Calculated properties

* ordered Ta3W0.5Mo0.5 (Cmmm, #65): EAM (force field) atomic volume 17.3 Å³/atom
* Sc6ZnS2 (P-62m, #189), P-62m ordering, 67% unlike pairs: DFT-PBEsol atomic volume 18.3 Å³/atom
* Y3P2Bi (P-3m1, #164), pressure: 2 GPa: WC electronic density of states near the Fermi level (within about 0.4 eV) 0.256 states/eV per atom
* Li2HgBr4 (Ama2, #40): DFT (LDA) calculated electronic band gap 1.68 eV